Computed values

When intact adsorbed ZnEt2 on bare NiSi(010), in the setting Pnma, whose b is the shortest axis (coverage 0.44 per nm²) is calculated with r²SCAN on r²SCAN+rVV10 geometries (remark: the thin slab distorts; the surface is metastable, as it has a lower form; at best metastable, as a reacted form is lower), the work function after adsorption is 4.50 eV.
When Hf0.75Zr0.25O2 in the tetragonal P42/nmc structure with Gd replacing 12.5% of the cations, charge-balanced by vacancies on 3.12% of the O sites (cell and ions relaxed to zero stress, single Hf21Zr7Gd4O62 SQS cell) is calculated with HSE06 (remark: not checked against measurements; the tetragonal cell is distorted, and is tetragonal only on average; nearer to cubic than to tetragonal; 4f levels left out), the calculated band gap Eg (counting any defect levels) is 5.7 eV.
When atomic H adsorbed on Al/Ni-terminated NiAl(110) precovered with 2.4 dmap per nm² (1.64 nm² cell, dmap: 1-dimethylamino-2-propoxide) is calculated with rev-vdW-DF2 (remark: this method missed its lab check on clean surfaces; the layer rearranges into a lower form than its reference), the H2(g)-referenced formation energy is -0.34 eV.
When the reaction Ru(CH3C(O)CHC(CH2)O)(acac)2* → Ru(acac)2* + CH3C(O)CHC(CH2)O* on Al/Ru-terminated RuAl(110) (acac: acetylacetonate) is calculated with harmonic transition-state theory on rev-vdW-DF2 (remark: this method missed its lab check on barriers; a much lower path may exist; the saddle is mainly another motion than the bond's breaking), the decadic logarithm of the forward rate coefficient in s⁻¹ at 200 °C is 0.6, the decadic logarithm of the forward rate coefficient in s⁻¹ at 300 °C is 2.6, the decadic logarithm of the forward rate coefficient in s⁻¹ at 400 °C is 4.1 and the log10 of the backward rate constant in site⁻¹ s⁻¹ at 300 °C and unit coverages is -2.8.
We ran DD-RSH-CAM on a chromium-for-yttrium substitution in YAG garnet (remark: this method missed its lab check on levels) and found that its spectral width of the emission at T = 300 K (h⁺ capture, initial q = -1) is 0.84 eV.
When migration of the calcium interstitial in zircon-type ZrSiO4 (path: the lowest for long-range travel along one line, charge +2) is calculated with HSE06 (remark: not checked against measurements), the migration energy is 0.09 eV, the migration volume (positive if pressure raises the barrier) is -0.4 Å^3, the strain derivative of the migration barrier for biaxial strain in the (001) plane (tensile positive) is -8 meV/% and the strain derivative of the migration barrier for uniaxial stress along [100] (tensile strain positive) is -4 meV/%.
We ran rev-vdW-DF2 on the surface reaction H2O(ads) → OH(ads) + H(ads) on Al/Rh-terminated RhAl(110) initially covered with AlCl at 3.0 per nm² (slab cell with a surface area of 1.01 nm²) (remark: not checked against measurements; the search may have missed a lower arrangement of the layer) and found that its ΔE_rxn (species adsorbed separately) is -0.38 eV.
When migration of the magnesium interstitial in rhodium silicide (space group Pnma) (c > a > b) is calculated with optB86b-vdW on r²SCAN geometries (remark: not checked against measurements), the diffusion barrier along [010] is 0.55 eV, the migration barrier within the (100) plane is 0.88 eV, the migration barrier in all three dimensions is 1.70 eV, the dissolution energy of Mg at the rate-limiting saddle point (reference: bulk magnesium) is 3.31 eV, the energy of the true interstitial relative to the lowest-energy configuration, in which it occupies a host site is 0.09 eV and the migration barrier for purely interstitial diffusion, without occupying a host lattice site is 0.79 eV.
We ran PBEsol ΔSCF on r²SCAN geometries on a boron-for-aluminum substitution paired with a magnesium-for-aluminum substitution in wurtzite aluminum nitride (charge -1, atom: Mg with 4 N at 2.01 to 2.07 Å, part of the defect) (remark: such values missed their lab check, which had only other elements; the frozen core may make Mg's shifts 10 to 20% too large) and found that its Mg 2p binding energy minus that of magnesium substituting for aluminum in charge state -1 is 0.11 eV.
We ran r²SCAN on a Zn atom (bonded to 4 O; 3.77 Å from the defect) at an O vacancy (charge 0; the missing O was bonded to 2 In and 1 Ga; nearest metals In at 1.6 Å, Ga at 1.7 Å, In at 2.4 Å, Zn at 3.3 Å and In at 3.6 Å) in amorphous phase of In-Ga-Zn-O with 5:1:6 cation stoichiometry (remark: not checked against measurements; a learned potential made the glass; it may ionize in a larger cell; with the core hole its sign may differ) and found that its initial-state ΔBE(Zn 1s) vs. the Zn mean in the defect-free film is -0.09 eV and its Zn 1s binding energy shift in the initial-state approximation, relative to the same atom without the defect is -0.05 eV.
We ran transition-state theory with Eckart tunneling on ωB97M-V//ωB97X-D3(BJ) on the gas-phase ligand exchange Rh(hfac)(CO)2 + SiH2Cl2 → RhH(CO)2 + SiHCl2OC(CF3)(CHC(CF3)(O)) (hfac: hexafluoroacetylacetonate) (remark: not checked against measurements) and found that its high-pressure-limit log₁₀(reaction efficiency per collision) at 100 °C is -17.6, its high-pressure-limit log₁₀(reaction efficiency per collision) at 200 °C is -15.3, its high-pressure-limit log₁₀(reaction efficiency per collision) at 300 °C is -13.7 and its high-pressure-limit log₁₀(reaction efficiency per collision) at 400 °C is -12.6.
When gaseous Nb(SiMe3)F4⁺ (doublet, rearranged, cation of: tetrafluoro(trimethylsilyl)niobium) is calculated with ωB97X-D3(BJ), the Hirshfeld charge of the niobium atom is 1.18 e, the lowest F Hirshfeld atomic charge is -0.22 e, the most positive Hirshfeld charge on a single F atom is -0.12 e, the Hirshfeld spin population on the Nb atom is 0.85, the lowest Hirshfeld spin population among the fluorine atoms is 0.01 and the highest fluorine atomic spin population (Hirshfeld) is 0.08.
We ran HSE06 on a ruthenium-for-barium substitution in rhombohedral BTO and found that its nearest-neighbour Ru–O distance, charge state 0 is 1.97 Å, its off-center displacement of Ru (charge state 0) is 1.04 Å, its nearest-neighbour Ru–O distance, charge state -1 is 2.02 Å, its off-center displacement of Ru (charge state -1) is 1.66 Å, its nearest-neighbour Ru–O distance, charge state -3 is 2.07 Å and its off-center displacement of Ru (charge state -3) is 1.81 Å.
When an unsupported 8-cation-layer (101) slab cleaved from ferroelectric o-HfO2 (Pca21) (polar axis ∥ c, 3 O_ads (peroxide)/36 Å² on each face) is calculated with r²SCAN+rVV10 (remark: not checked against measurements), the mid-film polar displacement δz (cations relative to anions, z toward the positive face) is 0.079 Å.
We ran BEEF-vdW on rev-vdW-DF2 geometries on an ordered monolayer of the phosphonic acid C12H27O3P (R-PO(OH)2 → RPO3H* + H*, R = dodecyl, H* on a surface anion) on bare tetragonal SrTiO3(001), TiO2-ended (remark: not checked against measurements; a small difference, which magnifies errors; at one density or more, a proton has passed between the heads, so the equation gives their average form) and found that its ΔE_rxn per additional molecule for a coverage change from 3.30 to 4.95 nm⁻² (exothermic if negative) is -1.0 eV.
When iridium(650) surface (space group Fm-3m) (off-cut from (110), not reconstructed) is calculated with r²SCAN+rVV10 on rescaled PBEsol geometries (remark: not checked against measurements), the E_surf is 3.6 J/m2.
When the exchange reaction Ta(CH3O)2(CH3)3(g) + Al(CH3)3(g) → Ta(CH3O)(CH3)4(g) + Al(CH3O)(CH3)2(g) is calculated with CCSD(T)//ωB97X-D3(BJ) (remark: not checked against measurements), the reaction enthalpy ΔHr (298 K) is 59.6 kJ mol⁻¹.
We ran PBEsol ΔSCF on r²SCAN+rVV10 geometries on a C atom (in a molecule with no bond to the surface; bonded to H, 2 C and Ru; one of 8 alike) of intact adsorbed Ru(EtCp)2 on Ru(0001) fully covered with fcc-site H (surface coverage 0.99 nm⁻²) (remark: not checked against measurements; the hole is probably overscreened in this small cell) and found that its core-level C 1s binding-energy shift (relative to C bonded to H, 2 C and Ru in gaseous Ru(EtCp)2, a mean over 8 such atoms, after adding the adsorbate-free surface's work function) is -0.50 eV.
We ran HSE06 on a tin-for-gallium substitution paired with a zinc vacancy in IGZO (space group P2/m) (cation-ordered structure, total magnetic moment 1 μB for q = 0 and 0 μB for q = -1) (remark: one charge is never the lowest (negative U)) and found that its acceptor level (0/−1) above Ev is 0.88 eV and its acceptor level (0/−1) below Ec is 2.14 eV.
When a Ga atom (with a share of the trapped electrons; neighbours O at 1.85, 1.89 and 1.97 Å; nearest metal Ga at 2.44 Å; 5.19 Å from the defect) at interstitial H (charge -1; as a hydroxyl; nearest metals Ga at 2.4 Å, Ga at 2.5 Å, Ga at 2.6 Å, Ga at 2.6 Å and Ga at 2.9 Å) in Ga2O3 (amorphous) is calculated with r²SCAN ΔSCF (remark: not checked against measurements; a learned potential made the glass; metals trap two of the electrons; includes a lasting rearrangement of the glass; without the cell's charged background, about 0.2 eV higher per unit of positive charge), the Ga 2p BE shift vs. mean Ga BE of the defect-free film is 0.24 eV.
We ran PW6B95-D3(BJ)//ωB97X-D3(BJ) on the pre-reaction complex of the gas-phase ligand exchange ScBr3 + SiCl4 → ScBr2Cl + SiBrCl3 (multiplicity = 1) (remark: not checked against measurements) and found that its enthalpy relative to the separated reactants at 298 K is -55.1 kJ mol⁻¹.
When the reaction of HF with SnF3–OSn(OH)3 (model compound for SnO2) that cleaves the Sn–O linkage in aqueous solution (3 extra explicit H2O, [etchant] = 1 M, incoming ligand coordinates to the metal first) is calculated with ωB97M-V/SMD//B3LYP-D4 (remark: this method missed its lab check; includes the metal's uptake of water; the metal may hold too few waters; forms with a further bridge, which can be much lower, were left out), the ΔG(separated reactants → reactant complex) at 25 °C is -139.6 kJ mol⁻¹, the first transition-state free energy with respect to infinitely separated reactants (tin–fluorine bond formation and hydrogen transfer, 25 °C) is -104.0 kJ mol⁻¹, the G_rel of the intermediate after coordination of a new non-water ligand to the metal and before bond cleavage (25 °C, reference: separated reactants) is -181.8 kJ mol⁻¹, the free energy of the second transition state (Sn–O bond breaking) relative to the isolated reactants at 25 °C is -112.5 kJ mol⁻¹ and the free energy of the product complex with respect to the isolated reactants at 25 °C is -148.3 kJ mol⁻¹.
We ran optB86b-vdW on r²SCAN geometries on a chromium interstitial in trinickel silicide (space group Pm-3m) (remark: not checked against measurements; it pushes an atom of Ni off its site) and found that its dissolution energy of Cr, referenced to bulk Cr is 4.10 eV.
When the surface reaction Si2Cl6(a) → SiCl2SiCl3(a) + Cl(a) on the Si termination of NiSi2(111) in the presence of 15.6 preadsorbed Si atoms per nm² (slab cell with a surface area of 1.15 nm²) is calculated with RPBE//rev-vdW-DF2 (remark: the reactant is unbound in this method, so this means little), the intrinsic activation energy of the surface step, from the adsorbed reactant is 1.08 eV.